With r2SCAN+rVV10, we obtain for WTeS [P-3m1, no. 164] a shear modulus G of 23 GPa and an elastic modulus of 59 GPa. With the Bethe-Salpeter equation for an X-ray absorption spectrum (on r2SCAN's bands), we obtain for VZn2BiO6 [P-1, no. 2] (remark: at one of O's 6 sites) a σ_abs at the first O K-edge XAS peak (BSE) of 1.99 Mb. Calculations on Co3MnGe2 [P-3m1, no. 164] with r2SCAN, at 300 K with vibrations yield an equilibrium volume at room temperature (r2SCAN + phonons) of 11.87 A^3/atom. Calculations on ZrPbO3 [R-3, no. 148] with phonons at Γ and the response to a field (r2SCAN+rVV10) yield a DC dielectric constant specified in the AMSET settings of 18.1 and an effective phonon energy for polar optical scattering of 64 meV. Calculations on MoO5P [P4/n, no. 85] with r2SCAN+U+rVV10 (remark: the magnetic order is undecided) yield a magnetic moment of 0.14 μB/atom. Calculations on RuZrBiO6 [P312, no. 149] (temperature: 300) with Boltzmann equation in the hybrid HSE06 (remark: without scattering by spins) yield an average lattice thermal conductivity at room temperature from the Boltzmann transport equation (HSE06) of 1.42 W/(m K), a HSE06 Boltzmann-transport lattice thermal conductivity κl along the poorest-conducting direction at room temperature of 1.31 W/(m K) and a lattice thermal conductivity anisotropy ratio κ_max/κ_min at room temperature (BTE, HSE06) of 1.13. Calculations on the (01-12) facet of Ti3C2N [P-3m1, no. 164] with r2SCAN yield an E_vac − EF of 3.68 eV. Calculations on Al6MoZr [P4/mmm, no. 123] with r2SCAN yield a shear modulus G of 99 GPa and an elastic modulus of 236 GPa. Calculations on FeMoSi [Pnma, no. 62] with r2SCAN, for the best-conducting or the mean polarisation (remark: above a zero of ε1 at 1.34 eV that is too damped to count) yield a lowest plasmon energy ħω_p (highest-conductivity or averaged polarization) of 22.09 eV. With r2SCAN+rVV10, with independent particles, we obtain for GeSiTe3 [P-31m, no. 162] a thin-film extinction coefficient (k) at λ = 248 nm of 2.81 and a thin-film refractive index (n) at λ = 248 nm of 2.00. With r2SCAN+U, we obtain for MnErO3 [Pnma, no. 62] (remark: 4f levels left out) a calculated band gap of 0.55 eV. In experiments on MnErO3 (hexagonal, P63cm), the band gap is 1.6 eV (approximate value, p-type). With r2SCANh, we obtain for chalcopyrite-type CuPN2 a formation energy per atom of -0.32 eV atom⁻¹.